[r2SCAN ΔSCF on r2SCAN+rVV10 geometries] α-cristobalite SiO2(101) surface with 4.9 single silanol groups per nm², surface O atom (bonded to Si, and to Hf of the adsorbate; 0.1 Å above the adsorbate-free surface's top heavy atom) beside the adsorbed product of the step O-Hf(MeCp)2(OMe)* → O-HfH(MeCp)2* + H2C=O (earlier: Hf(MeCp)2Me(OMe) binds at O-H and loses Me as CH4), at a coverage of 0.61/nm² (remark: its lab check passed, but had no case like this; the product may have lower forms): O 1s XPS peak position on a binding-energy scale zeroed at the adsorbate-free surface's vacuum level and calibrated with one measured line = 536.54 eV, ΔBE(O 1s) vs. the substrate peak = -1.44 eV, O 1s initial-state shift vs. the substrate line = -0.67 eV, O 1s final-state shift vs. the substrate line = -0.77 eV
[r2SCAN ΔSCF on r2SCAN+rVV10 geometries] clean m-HfO2(-111), O atom (bonded to C; 5.3 Å above the adsorbate-free surface's top heavy atom) of intact adsorbed Mo(CO)6, at a coverage of 0.76/nm² (remark: its lab check passed, but had no case like this): O 1s XPS peak position on a binding-energy scale zeroed at the adsorbate-free surface's vacuum level and calibrated with one measured line = 537.88 eV, ΔBE(O 1s) vs. the substrate peak = 2.40 eV, O 1s initial-state shift vs. the substrate line = 1.74 eV, O 1s final-state shift vs. the substrate line = 0.66 eV
[PBEsol ΔSCF on r2SCAN+rVV10 geometries] hydroxylated α-Al2O3(0001), with 15.3 bridging OH per nm², surface O atom (bonded to H and 2 Al, and to Ga of the adsorbate; donating 2 H bonds to O; 0.1 Å above the adsorbate-free surface's top heavy atom) beside the adsorbed product of the step O-H* + GaMe3 → O-GaMe2* + CH4, coverage 0.73 per nm² (remark: its lab check passed, but had no case like this; the product may have lower forms): O 1s XPS peak position on a binding-energy scale zeroed at the adsorbate-free surface's vacuum level and calibrated with one measured line = 535.97 eV, ΔBE(O 1s) vs. the substrate peak = 1.63 eV